Calculated properties

- PbGe2Br6 (C2/m), ultrathin sheet, 3-layer slab: r2SCAN+rVV10 conduction-band effective mass 0.31 mₑ
- BiRb3S4 (I-43m): revTPSS conduction-band effective mass 1.03 mₑ
- In2SeS (Pmn21): HISS conduction-band effective mass 0.18 mₑ
- Y2SrF8 (C2): PBEsol conduction-band effective mass 0.87 mₑ
- Al8Cd2Sb2AsP5Se2 (Pm): EV93 (remark: doubtful) conduction-band effective mass 0.44 mₑ
- ScInZnSe3 (P21/m): HSE06 conduction-band effective mass 0.63 mₑ
- SnAg2BeS4 (I-4): r2SCAN conduction-band effective mass 0.21 mₑ
- KCs3H4S2Se2 (P1): AM05 conduction-band effective mass 0.37 mₑ
- Mn2GeBr6 (C2/m), sheet, 2 layers: HSE06 (remark: doubtful: the result may have an error that comes from the set-up or the analysis) conduction-band effective mass 0.57 mₑ
- Al2BaS2Se2 (Cccm): r2SCAN (remark: doubtful) conduction-band effective mass 0.67 mₑ
- V4Co4Si3Ge (P-43m): PBEsol conduction-band effective mass 0.35 mₑ
- Au2BrI (P42cm), ultrathin sheet, 4-layer slab: r2SCAN conduction-band effective mass 1.08 mₑ